We ran harmonic transition-state theory on r2SCAN+rVV10//rev-vdW-DF2 on the surface reaction MoNI3(ads) + H(ads) → MoNI2(ads) + HI(ads) on Mo/N-terminated β-Mo2N(001) (remark: the same calculation in rev-vdW-DF2 missed its lab check on barriers; the program warned about an electronic state; the barrier may be far too high, as the path may not begin at the reactant's lowest pose; the path's real top is probably higher; probably too high; only an estimate, as no saddle converged) and found that its log10 of the forward rate constant in s⁻¹ (200 °C, per site at unit coverages) is -11.7, its log10 of the forward rate constant in s⁻¹ (300 °C, per site at unit coverages) is -7.2, its log10 of the forward rate constant in s⁻¹ (400 °C, per site at unit coverages) is -4.1 and its log10 of the backward rate constant in s⁻¹ (300 °C, per site at unit coverages) is 10.1. When Ta(CH3OH)(CH3O)3(NH)* dissociation into Ta(CH3O)3(NH)* + CH3OH* on the nitrogen-terminated (10-11) surface of ε-TaN is calculated with harmonic transition-state theory on RPBE//rev-vdW-DF2, the log10 of the forward rate constant in s⁻¹ (200 °C) is 9.8, the log10 of the forward rate constant in s⁻¹ (300 °C) is 10.3, the log10 of the forward rate constant in s⁻¹ (400 °C) is 10.8 and the log10 of the backward rate constant in s⁻¹ (300 °C, per site at unit coverages) is 1.4. When the reaction MoHCp(CO)3* → MoH(CO)3* + (Cp)* on Mo(110) precovered with 11.4 O per nm² (simulation cell of 1.75 nm² in the surface plane) is calculated with harmonic transition-state theory on rev-vdW-DF2 (remark: this method missed its lab check on clean surfaces' barriers; a bond is so stretched that an adsorbate may be little more than its pieces; it may split as it lands; the layer has a lower arrangement that the search missed; the barrier may be far too high, as the path may not begin at the reactant's lowest pose; the layer rearranges into a higher form than its reference, and a lower one may exist; DFT didn't follow the whole path; may be too fast, as any rise to the separated fragments isn't counted), the log10 of the forward rate constant in s⁻¹ (200 °C) is -31.1, the log10 of the forward rate constant in s⁻¹ (300 °C) is -23.3 and the log10 of the forward rate constant in s⁻¹ (400 °C) is -17.8. We ran harmonic transition-state theory on rev-vdW-DF2 on decomposition of Si2H6* to SiH3SiH2* + H* on Ni/Si-terminated NiSi(111) preloaded with 1.9 (EtCp)/nm² (simulation cell of 1.54 nm² in the surface plane) (remark: this method missed its lab check on clean surfaces' barriers) and found that its log10 of the forward rate constant in s⁻¹ (200 °C) is 11.1, its log10 of the forward rate constant in s⁻¹ (300 °C) is 11.1, its log10 of the forward rate constant in s⁻¹ (400 °C) is 11.1 and its log10 of the backward rate constant in s⁻¹ (300 °C, per site at unit coverages) is 1.0. When the surface step Ru(p-cymene)(1,3-chd)* → Ru(cyclo[C(CH(CH2)(CH3))CHCHC(CH3)CHCH])(1,3-chd)* + H* on NH-precovered Ru(10-15) (5.9 NH nm⁻²) (1.69 nm² cell, chd: 1,3-cyclohexadiene, cymene: p-cymene) is calculated with harmonic transition-state theory on RPBE//rev-vdW-DF2 (remark: the layer rearranges into a higher form than its reference, and a lower one may exist; an adsorbate's ring lies on the surface, and has nearly left its metal; an adsorbed state may be short-lived; the search may have missed a lower arrangement of the layer; a lower path, on which other bonds change too, may exist; may be too fast, as any rise to the separated fragments isn't counted; the reactant is unbound in this method, so this means little), the log10 of the forward rate constant in s⁻¹ (200 °C) is 1.1, the log10 of the forward rate constant in s⁻¹ (300 °C) is 3.1 and the log10 of the forward rate constant in s⁻¹ (400 °C) is 4.4. When CH3CNHCH(a) → CH3CNCH(a) + H(a) on CoSi2(110)-Co/Si is calculated with harmonic transition-state theory on r2SCAN+rVV10//rev-vdW-DF2 (remark: the same calculation in rev-vdW-DF2 missed its lab check on barriers), the log10 of the forward rate constant in s⁻¹ (200 °C) is 0.0, the log10 of the forward rate constant in s⁻¹ (300 °C) is 2.4, the log10 of the forward rate constant in s⁻¹ (400 °C) is 4.0 and the log10 of the backward rate constant in s⁻¹ (300 °C, per site at unit coverages) is 1.1. We ran harmonic transition-state theory on r2SCAN+rVV10//rev-vdW-DF2 on the reaction Zr(MeCp)2* → Zr(MeCp)* + (MeCp)* on Al-terminated D023-ZrAl3(110) (remark: the same calculation in rev-vdW-DF2 missed its lab check on barriers) and found that its log10 of the forward rate constant in s⁻¹ (200 °C) is 4.3, its log10 of the forward rate constant in s⁻¹ (300 °C) is 5.8, its log10 of the forward rate constant in s⁻¹ (400 °C) is 6.9 and its log10 of the backward rate constant in s⁻¹ (300 °C, per site at unit coverages) is 1.6. We ran harmonic transition-state theory on rev-vdW-DF2 on the reaction Ni(CH2CHCH2)2* → Ni(CH2CHCH2)(CH2CHCH)* + H* on Si-terminated NiSi2(111) precovered with 5.2 CH2CHCH2 per nm² (simulation cell of 1.15 nm² in the surface plane) (remark: this method missed its lab check on clean surfaces' barriers; the surface itself rearranges; it may split as it lands; the layer has a lower arrangement that the search missed; the layer rearranges into a higher form than its reference, and a lower one may exist; the search may have missed a lower arrangement of the layer; may be too fast, as any rise to the separated fragments isn't counted) and found that its log10 of the forward rate constant in s⁻¹ (200 °C) is -7.8, its log10 of the forward rate constant in s⁻¹ (300 °C) is -4.7 and its log10 of the forward rate constant in s⁻¹ (400 °C) is -2.5. We ran harmonic transition-state theory on optB88-vdW//rev-vdW-DF2 on the reaction Ir(C2H4)2(Cp)* → Ir(C2H4)(Cp)* + C2H4* on Ir(211) precovered with 7.7 O per nm² (simulation cell of 1.82 nm² in the surface plane) (remark: the same calculation in rev-vdW-DF2 missed its lab check on clean surfaces' barriers; may be too fast, as any rise to the separated fragments isn't counted) and found that its log10 of the forward rate constant in s⁻¹ (200 °C) is 5.1, its log10 of the forward rate constant in s⁻¹ (300 °C) is 6.6, its log10 of the forward rate constant in s⁻¹ (400 °C) is 7.7 and its log10 of the reaction probability per collision from the gas (300 °C, if the layer doesn't block it) is 0.0. We ran harmonic transition-state theory on rev-vdW-DF2 on Me-amd loss from adsorbed Al(Me-amd)(CH3), giving Al(CH3)* + Me-amd*, on Al/Ru-terminated RuAl(110) (Me-amd: N,N'-dimethylacetamidinate) (remark: this method missed its lab check on barriers) and found that its log10 of the forward rate constant in s⁻¹ (200 °C) is 8.0, its log10 of the forward rate constant in s⁻¹ (300 °C) is 8.4, its log10 of the forward rate constant in s⁻¹ (400 °C) is 8.7 and its log10 of the backward rate constant in s⁻¹ (300 °C, per site at unit coverages) is 7.9. We ran harmonic transition-state theory on rev-vdW-DF2 on the reaction Hf(CH3O)(MeCp)2(NH)* → Hf(CH3O)(MeCp)2N* + H* on Hf/N-terminated HfN(100) (remark: this method missed its lab check on barriers) and found that its log10 of the forward rate constant in s⁻¹ (200 °C) is -2.1, its log10 of the forward rate constant in s⁻¹ (300 °C) is 0.5, its log10 of the forward rate constant in s⁻¹ (400 °C) is 2.2 and its log10 of the backward rate constant in s⁻¹ (300 °C, per site at unit coverages) is -0.7. We ran harmonic transition-state theory on rev-vdW-DF2 on the reaction Rh(acac)3* + H* → Rh(acac)2* + Hacac* on Rh(211) precovered with 10.1 H per nm² (1.78 nm² cell, Hacac: acetylacetone (enol), acac: acetylacetonate) (remark: this method missed its lab check on clean surfaces' barriers; the barrier may be too low, as DFT didn't follow the whole path; a lower path may have been missed; only an estimate, as no saddle converged; may be too fast, as any rise to the separated fragments isn't counted) and found that its log10 of the forward rate constant in s⁻¹ (200 °C, per site at unit coverages) is -7.3, its log10 of the forward rate constant in s⁻¹ (300 °C, per site at unit coverages) is -3.7 and its log10 of the forward rate constant in s⁻¹ (400 °C, per site at unit coverages) is -1.2. When AlHI(ads) → AlI(ads) + H(ads) on Al-terminated Ni2Al3(10-11) is calculated with harmonic transition-state theory on RPBE//rev-vdW-DF2, the log10 of the forward rate constant in s⁻¹ (200 °C) is 9.5, the log10 of the forward rate constant in s⁻¹ (300 °C) is 10.1, the log10 of the forward rate constant in s⁻¹ (400 °C) is 10.6 and the log10 of the backward rate constant in s⁻¹ (300 °C, per site at unit coverages) is 7.4. When the reaction Ni(tmeda)Cl* + Al(CH3)2Cl2* → Ni(tmeda)(CH3)Cl* + Al(CH3)Cl2* on Al-terminated NiAl(100) (tmeda: tetramethylethylenediamine) is calculated with harmonic transition-state theory on optB88-vdW//rev-vdW-DF2 (remark: the same calculation in rev-vdW-DF2 missed its lab check on barriers), the log10 of the forward rate constant in s⁻¹ (200 °C, per site at unit coverages) is -6.2, the log10 of the forward rate constant in s⁻¹ (300 °C, per site at unit coverages) is -3.0 and the log10 of the forward rate constant in s⁻¹ (400 °C, per site at unit coverages) is -0.8. When the reaction AlH3(N(CH3)3)* → AlH3* + N(CH3)3* on Al-terminated γ-TiAl(110) precovered with 8.8 Cl per nm² (simulation cell of 1.37 nm² in the surface plane) is calculated with harmonic transition-state theory on r2SCAN+rVV10//rev-vdW-DF2 (remark: the same calculation in rev-vdW-DF2 missed its lab check on clean surfaces' barriers; the surface itself rearranges; the layer rearranges into a lower form than its reference; an adsorbed state may be short-lived; it may split as it lands; the layer has a lower arrangement that the search missed; counts from the reactant's rearranged layer; the search may have missed a lower arrangement of the layer; may include a further rebuilding of the surface; the layer is metastable; only an estimate, as no saddle converged; the slab's lower magnetic state isn't used; may be too fast, as any rise to the separated fragments isn't counted), the log10 of the forward rate constant in s⁻¹ (200 °C) is 2.1, the log10 of the forward rate constant in s⁻¹ (300 °C) is 4.1 and the log10 of the forward rate constant in s⁻¹ (400 °C) is 5.6. We ran harmonic transition-state theory on RPBE//rev-vdW-DF2 on the conversion of adsorbed Pt(CH2CHCH2)2 and adsorbed oxygen into adsorbed Pt(CH2CHCH2)(CH2CHCH) and adsorbed OH on Pt(111) and found that its log10 of the forward rate constant in s⁻¹ (200 °C, per site at unit coverages) is 2.0, its log10 of the forward rate constant in s⁻¹ (300 °C, per site at unit coverages) is 4.1, its log10 of the forward rate constant in s⁻¹ (400 °C, per site at unit coverages) is 5.6 and its log10 of the backward rate constant in s⁻¹ (300 °C, per site at unit coverages) is 3.4. We ran harmonic transition-state theory on RPBE//rev-vdW-DF2 on the reaction Mo((CH3)3CN)2(N(CH3)2)2* → Mo((CH3)3CN)2(CH3NCH2)(N(CH3)2)* + H* on Mo/Si-terminated tetragonal MoSi2(110) (remark: the reactant is unbound in this method, so this means little) and found that its log10 of the forward rate constant in s⁻¹ (200 °C) is 9.9, its log10 of the forward rate constant in s⁻¹ (300 °C) is 10.5 and its log10 of the forward rate constant in s⁻¹ (400 °C) is 10.9. We ran harmonic transition-state theory on rev-vdW-DF2 on the surface step MoI4* + SiH3* → MoI3* + SiH3I* on the silicon-terminated (110) face of Mo5Si3 (remark: this method missed its lab check on barriers; only an estimate, as no saddle converged) and found that its log10 of the forward rate constant in s⁻¹ (200 °C, per site at unit coverages) is 3.2, its log10 of the forward rate constant in s⁻¹ (300 °C, per site at unit coverages) is 4.8, its log10 of the forward rate constant in s⁻¹ (400 °C, per site at unit coverages) is 5.9 and its log10 of the backward rate constant in s⁻¹ (300 °C, per site at unit coverages) is -5.0. We ran harmonic transition-state theory on optB88-vdW//rev-vdW-DF2 on the reaction Al(iPr-amd)Cl* → Al(iPr-amd)* + Cl* on Al/Cu-terminated θ-CuAl2(101) (iPr-amd: N,N'-diisopropylacetamidinate) (remark: the same calculation in rev-vdW-DF2 missed its lab check on barriers) and found that its log10 of the forward rate constant in s⁻¹ (200 °C) is 10.3, its log10 of the forward rate constant in s⁻¹ (300 °C) is 11.1, its log10 of the forward rate constant in s⁻¹ (400 °C) is 11.6 and its log10 of the backward rate constant in s⁻¹ (300 °C, per site at unit coverages) is 13.1. We ran harmonic transition-state theory on optB88-vdW//rev-vdW-DF2 on CH2CHCH(ads) → CHCHCH(ads) + H(ads) on Al/Cu-terminated η2-CuAl(001) in the b < c < a axis setting (remark: the same calculation in rev-vdW-DF2 missed its lab check on barriers) and found that its log10 of the forward rate constant in s⁻¹ (200 °C) is 2.3, its log10 of the forward rate constant in s⁻¹ (300 °C) is 4.2, its log10 of the forward rate constant in s⁻¹ (400 °C) is 5.4 and its log10 of the backward rate constant in s⁻¹ (300 °C, per site at unit coverages) is 5.7. We ran harmonic transition-state theory on optB88-vdW//rev-vdW-DF2 on the surface reaction C2H2* → CHC* + H* on the (110) face of CsCl-type RuSi with mixed Ru–Si termination and 9.3 preadsorbed SiCl per nm² (simulation cell of 0.97 nm² in the surface plane) (remark: the same calculation in rev-vdW-DF2 missed its lab check on clean surfaces' barriers; the surface itself rearranges; the layer rearranges into a lower form than its reference; the layer has a lower arrangement that the search missed) and found that its log10 of the forward rate constant in s⁻¹ (200 °C) is -3.6, its log10 of the forward rate constant in s⁻¹ (300 °C) is -0.5 and its log10 of the forward rate constant in s⁻¹ (400 °C) is 1.6. We ran harmonic transition-state theory on optB88-vdW//rev-vdW-DF2 on Al(CH3CH(CH2)CH3)2(Cp)* → Al(CH3CH(CH2)CH3)(Cp)* + CH3CH(CH2)CH3* on the Al/Co-terminated CoAl(110) surface (remark: the same calculation in rev-vdW-DF2 missed its lab check on barriers; an adsorbate's ring lies on the surface, and has nearly left its metal) and found that its log10 of the forward rate constant in s⁻¹ (200 °C) is 7.9, its log10 of the forward rate constant in s⁻¹ (300 °C) is 8.7 and its log10 of the forward rate constant in s⁻¹ (400 °C) is 9.3. When cyclo[CH(SiH)CHCHCHCH]* -> (Cp)* + SiH* on Si/Ti-terminated Ti5Si3(0001) is calculated with harmonic transition-state theory on r2SCAN+rVV10//rev-vdW-DF2 (remark: the same calculation in rev-vdW-DF2 missed its lab check on barriers; run without spin, with rev-vdW-DF2's change with spin added; the program warned about an electronic state), the log10 of the forward rate constant in s⁻¹ (200 °C) is 10.4, the log10 of the forward rate constant in s⁻¹ (300 °C) is 10.9, the log10 of the forward rate constant in s⁻¹ (400 °C) is 11.3 and the log10 of the backward rate constant in s⁻¹ (300 °C, per site at unit coverages) is 1.1. We ran harmonic transition-state theory on RPBE//rev-vdW-DF2 on the conversion of adsorbed WBr5 and adsorbed boron into adsorbed WBr4 and adsorbed BBr on W(110) (remark: close to its periodic image, so may depend on the cell's size; the path's real top is probably higher; only an estimate, as no saddle converged; further bonds break past the saddle) and found that its log10 of the forward rate constant in s⁻¹ (200 °C, per site at unit coverages) is 7.7, its log10 of the forward rate constant in s⁻¹ (300 °C, per site at unit coverages) is 8.6, its log10 of the forward rate constant in s⁻¹ (400 °C, per site at unit coverages) is 9.3 and its log10 of the backward rate constant in s⁻¹ (300 °C, per site at unit coverages) is 3.6. When the reaction SiI* + H* → HI* + Si* on Si-terminated HfSi(210) (axes b < c < a) is calculated with harmonic transition-state theory on rev-vdW-DF2 (remark: this method missed its lab check on barriers; the path's real top is probably higher; only an estimate, as no saddle converged), the log10 of the forward rate constant in s⁻¹ (200 °C, per site at unit coverages) is 1.1, the log10 of the forward rate constant in s⁻¹ (300 °C, per site at unit coverages) is 3.2, the log10 of the forward rate constant in s⁻¹ (400 °C, per site at unit coverages) is 4.7 and the log10 of the backward rate constant in s⁻¹ (300 °C, per site at unit coverages) is 11.0. We ran harmonic transition-state theory on r2SCAN+rVV10//rev-vdW-DF2 on the reaction Ni(CH2CHCH2)2* → Ni(CH2CHCH2)* + CH2CHCH2* on Ni-terminated δ-Ni2Si(100) (axes b < a < c) precovered with 5.7 Cl per nm² (1.05 nm² cell) (remark: the same calculation in rev-vdW-DF2 missed its lab check on clean surfaces' barriers; the saddle has no imaginary mode on a rigid slab; close to its periodic image, so may depend on the cell's size; may be too fast, as any rise to the separated fragments isn't counted) and found that its log10 of the forward rate constant in s⁻¹ (200 °C) is 7.4, its log10 of the forward rate constant in s⁻¹ (300 °C) is 8.3, its log10 of the forward rate constant in s⁻¹ (400 °C) is 9.0 and its log10 of the reaction probability per collision from the gas (300 °C, if the layer doesn't block it) is 0.0. We ran harmonic transition-state theory on r2SCAN+rVV10//rev-vdW-DF2 on the reaction Al(CH3)2Cl* → Al(CH3)Cl* + CH3* on Al/Rh-terminated RhAl(110) precovered with 5.9 Cl per nm² (1.01 nm² cell) (remark: the same calculation in rev-vdW-DF2 missed its lab check on clean surfaces' barriers; the layer rearranges into a higher form than its reference, and a lower one may exist; an adsorbed state may be short-lived; the barrier may be too high, as the path starts above the reactants' lowest state; may be too fast, as any rise to the separated fragments isn't counted) and found that its log10 of the forward rate constant in s⁻¹ (200 °C) is 7.5, its log10 of the forward rate constant in s⁻¹ (300 °C) is 8.6 and its log10 of the forward rate constant in s⁻¹ (400 °C) is 9.3. When TaF5* → TaF4* + F* on Si-terminated TaSi2(10-12) with 15.7 Si/nm² preadsorbed (simulation cell of 1.53 nm² in the surface plane) is calculated with harmonic transition-state theory on rev-vdW-DF2 (remark: this method missed its lab check on clean surfaces' barriers; the surface itself rearranges; the layer rearranges into a lower form than its reference; an adsorbed state may be short-lived; the layer has a lower arrangement that the search missed; the layer is metastable), the log10 of the forward rate constant in s⁻¹ (200 °C) is 11.3, the log10 of the forward rate constant in s⁻¹ (300 °C) is 11.5 and the log10 of the forward rate constant in s⁻¹ (400 °C) is 11.6. We ran harmonic transition-state theory on optB88-vdW//rev-vdW-DF2 on the reaction Si3H8* → SiH3SiH2SiH2* + H* on Si-terminated C54-TiSi2(111) precovered with 8.8 Br per nm² (1.36 nm² cell) (remark: the same calculation in rev-vdW-DF2 missed its lab check on clean surfaces' barriers; the surface itself rearranges; the layer rearranges into a lower form than its reference; it may split as it lands; the layer has a lower arrangement that the search missed; counts from the reactant's rearranged layer; the top may be too high, as its layer is in a higher form than the reactant's; the search may have missed a lower arrangement of the layer; may include a further rebuilding of the surface; the layer is metastable) and found that its log10 of the forward rate constant in s⁻¹ (200 °C) is -12.3, its log10 of the forward rate constant in s⁻¹ (300 °C) is -8.1 and its log10 of the forward rate constant in s⁻¹ (400 °C) is -5.1. When the surface reaction SiCl2(ads) → SiCl(ads) + Cl(ads) on Co/Si-terminated CoSi(100) initially covered with 10.2 O adatoms per nm² (simulation cell of 1.17 nm² in the surface plane) is calculated with harmonic transition-state theory on RPBE//rev-vdW-DF2 (remark: the surface itself rearranges; the layer rearranges into a lower form than its reference; the saddle has no imaginary mode on a rigid slab; counts from the reactant's rearranged layer; may include a further rebuilding of the surface), the log10 of the forward rate constant in s⁻¹ (200 °C) is 12.6, the log10 of the forward rate constant in s⁻¹ (300 °C) is 12.5 and the log10 of the forward rate constant in s⁻¹ (400 °C) is 12.5. When SiCl4(ads) → SiCl3(ads) + Cl(ads) on NbSi2(10-12) (Si termination, I precoverage 5.2 nm⁻²) (simulation cell of 1.53 nm² in the surface plane) is calculated with harmonic transition-state theory on rev-vdW-DF2 (remark: this method missed its lab check on clean surfaces' barriers; the surface itself rearranges; may be too fast, as any rise to the separated fragments isn't counted), the log10 of the forward rate constant in s⁻¹ (200 °C) is -0.8, the log10 of the forward rate constant in s⁻¹ (300 °C) is 1.4, the log10 of the forward rate constant in s⁻¹ (400 °C) is 3.0 and the log10 of the reaction probability per collision from the gas (300 °C, if the layer doesn't block it) is -10.7. When the reaction acac* + H2O* → Hacac* + OH* on Cu(111) (Hacac: acetylacetone (enol), acac: acetylacetonate) is calculated with harmonic transition-state theory on optB88-vdW//rev-vdW-DF2 (remark: the same calculation in rev-vdW-DF2 missed its lab check on barriers; a lower minimum lies just before the saddle), the log10 of the forward rate constant in s⁻¹ (200 °C, per site at unit coverages) is 11.4, the log10 of the forward rate constant in s⁻¹ (300 °C, per site at unit coverages) is 11.3 and the log10 of the forward rate constant in s⁻¹ (400 °C, per site at unit coverages) is 11.2.